Calculated properties

With DFT-PBEsol, we obtain for SrLaYF8 (space group C2) (remark: doubtful: the cell and its end members may not have kept one structure) a SrY2F8–SrLa2F8 mixing energy (C2/m endmembers as reference) of 8.655 meV per atom.